| crystal | symmetry | system | theory | theoretical band gap [eV] |
|---|---|---|---|---|
| NOBrF$_{4}$ | #108 | pressure: 3 GPa | rVV10 | 1.73 |